Within r2SCAN on r2SCAN+rVV10 geometries, intact adsorbed NMe3 on Mo(110), with half a layer of O in threefold hollows (2×1) (coverage 0.89 per nm²) is found to have a work function of the adsorbate-covered surface of 4.15 eV. a vacant O site near the interface of SiO$_{2}$ on 4H-SiC (0001) and (000-1) (0.9 Å into the amorphous SiO2 from interface 1, the Si face, (0001), of 4H-SiC against SiO2, total charge 0, reaction: Si-Si + H2O → Si-OH + H-Si) was studied in r2SCAN + transition-state theory with a kT/h prefactor (remark: one path at one site in one model; the bonds that change differ from those named; an end point may not be fully relaxed; more than one step, with one saddle converged; not checked against measurements), where its log₁₀ of the forward reaction rate (s⁻¹) including zero-point energy at 125 °C equals -9.5, its log₁₀ of the forward reaction rate (s⁻¹) including zero-point energy at 400 °C equals -0.1, its log10(k$_{reverse}$ [s⁻¹]) at 125 °C, incl. ZPE equals -13.4 and its log10(k$_{reverse}$ [s⁻¹]) at 400 °C, incl. ZPE equals -2.4. H2O adsorbed on a full inhibitor layer of trichloro(propyl)silane (bound by Si(nPr)Cl3 + H* → SiC3H7Cl2* + HCl; 2.6 per nm²) on non-crystalline Si$_{3}$N$_{4}$ with 4.3 surface NH$_{2}$ and 4.3 surface NH per square nanometer (1.16 nm² supercell) was studied in HSE06-D3(BJ)//r2SCAN+rVV10 (remark: r2SCAN+rVV10 missed its lab check on layers' densities and losses; one patch of a glass that a learned potential made; the slab has a lower form), where its molecular E$_{ads}$, negative for exothermic adsorption equals -0.31 eV. Within PBE0-D3(BJ) on r2SCAN+rVV10 geometries, the reaction Si-O + HF → Si-F + H-O of one molecule with one Si-O bond in a-Si$_{2}$N$_{2}$O (one bond chosen for a low TS, 1.63 Å long, coordination 3 O + 1 N at the attacked Si and 2 Si at the leaving O, angle at that O 122°) (remark: the same calculation in r2SCAN+rVV10 missed its lab check on reaction energies; a learned potential made the glass; the attacked bond doesn't fully break) is found to have a ΔE$_{rxn}$ (vs. free molecule + empty glass, negative = favourable) of -0.64 eV. Within HSE06 (relaxed in HSE06), an O vacancy in amorphous InGaZnO4 of low density (5.24 g/cm³) (168-atom sample no. 2) (remark: a learned potential made the glass; not checked against measurements) is found to have a long-range diffusion barrier relative to the most stable site, q = +2 of 1.56 eV. Within HSE06-D3(BJ)//r2SCAN+rVV10, the reaction O-H* + MoO2Cl2 → O-MoO2Cl* + HCl on hydroxylated m-ZrO$_{2}$($\bar{1}$11) surface (4.5 bridging OH/nm²) (1.33 nm² supercell) (remark: r2SCAN+rVV10 missed its lab check on barriers; a higher saddle may lie on the way; includes a rearrangement of the surface; the saddle covers only part of the step) is found to have an energy barrier with respect to the adsorbed state of 0.56 eV. an isolated pair of neutral Mo and Pt atoms (lowest electronic state found, relative to the separate atoms) was studied in scalar-relativistic LDA (remark: not checked against measurements), where its interatomic potential at 0.35 Å equals 10895.7 eV, its interatomic potential at 0.4 Å equals 7478.8 eV, its interatomic potential at 0.45 Å equals 5207.4 eV, its interatomic potential at 0.5 Å equals 3689.5 eV, its interatomic potential at 0.6 Å equals 1995.7 eV and its interatomic potential at 0.7 Å equals 1151.5 eV. Within transition-state theory on HSE06-D3(BJ)//r2SCAN+rVV10, the reaction O-H* + HfCl4 → O-HfCl3* + HCl at a full inhibitor layer of 3-hexyne (bound by hexyne + H* → C6H11*; 2.7 per nm²) on amorphous MoO$_{3}$ slab with a surface OH density of 4.1 per nm², modeling the native oxide on molybdenum (supercell area 1.46 nm², p$_{gas}$ = 10 Pa) (remark: not checked against measurements; from a constrained structure, not a true saddle; one patch of a glass that a learned potential made; the products lie above the transition state; with estimated vibrations) is found to have a log10 of the rate constant from the adsorbed state in s⁻¹ at 250 °C of 4.5.